{"compound": "PbSe", "space_group": "Cmcm", "system": "sheet, 1 layer", "method": "HSE06@PBE", "calculated minimum direct band gap [eV]": 1.704, "experiment": "bulk PbSe (rocksalt, Fm-3m): smallest direct gap = 0.29 eV (300 K, direct)"}
{"compound": "elemental silver", "space_group": "R-3m", "system": "(0001) slab, 14.6 Å film", "method": "rev-vdW-DF2", "work function [eV]": 4.67, "experiment": "Ag (Fm-3m): work function = 4.74 eV"}
{"compound": "wurtzite indium(III) nitride", "space_group": "P6₃mc", "system": "(10-10) slab, 12.4 Å film", "method": "PW91", "remark": "doubtful: it includes the strain energy of another functional's geometry", "surface energy σ [J m⁻²]": 1.24}
{"compound": "Ga", "space_group": "Cmce", "system": "(100) surface, 4.5 Å film", "method": "GGA-PBEsol", "remark": "doubtful", "near-Fermi-level density of states (DOS, window half-width ≈ 0.2 eV) [states/eV per atom]": 0.438}